First-principles data

The band of the C-H stretch of CH3 bonded to N (the 3rd highest in wavenumber of 3 such; one mode per cell) at the reacting site after the step Hf(NEtMe)4 → Hf(NEtMe)3* + NEtMe* on clean β-Si3N4(0001) surface (1.5 nm² cell) was studied in PBEsol (remark: such values missed their lab check in r2SCAN+rVV10; the product may have lower forms), where its wave number (harmonic) equals 2609 cm⁻¹.
Within r2SCAN+rVV10, the band of the bend of GeH bonded to three Si (2 modes per cell) at the reacting site after the step AsH3(g) → AsH2* + H* (at neighbouring atoms of two dimers in one row (bare Ge and bare Ge)) on silicon (001) (clean, 2x1 reconstruction) (2.4 nm² cell) (remark: the product may have lower forms) is found to have a mean harmonic wavenumber weighted by IR intensity of 560 cm⁻¹ and a harmonic freq. (deuterated, H → D) of 399 cm⁻¹.
Within RPBE at r2SCAN's lattice, F on O's site next to interstitial H in alpha-Al2O3 (space group R-3c) (charge -2, C1 symmetry, local vibrational mode: the 3rd highest of 3, a bend or wag of H across its bonds to Al and Al) is found to have an ω_harm (80-site cell, 1 k-point) of 967 cm⁻¹.
The band of the O-H stretch of OH bonded to Hf (one mode per cell) at the reacting site before the step OH* + CF3COOH → O2CCF3* + H2O on HfO2(-111) (monoclinic, hydroxylated, terminal OH 2.3/nm², bridging OH 2.3/nm²) (1.3 nm² cell) was studied in PBEsol (remark: such values missed their lab check in r2SCAN+rVV10), where its wave number (harmonic) equals 3704 cm⁻¹.
Within rev-vdW-DF2, the band of the bend of OH bonded to Si (the 4th highest in wavenumber of 4 such; 4 modes per cell) at the reacting site before the step O-H* + HfCl4 → O-HfCl3* + HCl on a-SiO2 terminated by OH at an areal density of 4.1 nm⁻² (1.5 nm² cell) (remark: such values missed their lab check in r2SCAN+rVV10; one small patch, and a learned potential made the glass) is found to have a mean harmonic wavenumber weighted by IR intensity of 861 cm⁻¹.
Within PBEsol, the band of the O-H stretch of OH bonded to three In (one mode per cell) at the reacting site before the step O-H* + MoO2Cl2 → O-MoO2Cl* + HCl on hydroxylated bixbyite-type In2O3(111) (3.4 bridging OH nm⁻²) (1.8 nm² cell) (remark: such values missed their lab check in r2SCAN+rVV10) is found to have a wave number (harmonic) of 3686 cm⁻¹.
The band of the umbrella of CH3 bonded to N (3 modes per cell) at the reacting site after the step Ge-H* + Hf(NEtMe)4 → Ge-Hf(NEtMe)3* + HNEtMe on H-terminated Ge(100)-(2×1) (one H per dimer atom) (1.3 nm² cell) was studied in PBEsol (remark: the product may have lower forms), where its mean harmonic wavenumber weighted by IR intensity equals 1378 cm⁻¹.
A native C interstitial complexed with Ga replacing Si (C_i–Ga_Si) in 4H-SiC (space group P6_3mc, No. 186) (4H polytype, charge -1, Cs symmetry, local vibrational mode: the highest of 2, mainly a stretch of C-C) was studied in r2SCAN, where its wave number within the harmonic approximation equals 1580 cm⁻¹, its harmonic wavenumber ν̃ with the defect's carbon-12 atom replaced by carbon-13 equals 1550 cm⁻¹ and its wavenumber ν̃ in the harmonic approximation (C-13 replacing one C-12 atom 1.34 Å away from the defect's C) equals 1550 cm⁻¹.
A missing Ga atom complexed with B replacing Ga (v_Ga–B_Ga) in wurtzite GaN (space group P6_3mc, No. 186) (charge -3, C1 symmetry, local vibrational mode: the 2nd highest of 6 found about its light atoms, in a phonon gap) was studied in RPBE at r2SCAN's lattice (remark: its lab check passed, but had no case like this; the defect has a further local mode, which wasn't calculated; further local modes may be missing), where its wave number within the harmonic approximation equals 489 cm⁻¹.
gaseous NFBr2⁻ (doublet, much stretched, anion of: dibromofluoroamine) was studied in ωB97X-D3(BJ), where its harmonic frequency ω_1 (of 6 modes, lowest first) equals 62 cm⁻¹, its harmonic frequency ω_2 (of 6 modes, lowest first) equals 83 cm⁻¹, its harmonic frequency ω_3 (of 6 modes, lowest first) equals 181 cm⁻¹, its harmonic frequency ω_4 (of 6 modes, lowest first) equals 333 cm⁻¹, its harmonic frequency ω_5 (of 6 modes, lowest first) equals 643 cm⁻¹ and its harmonic frequency ω_6 (of 6 modes, lowest first) equals 936 cm⁻¹.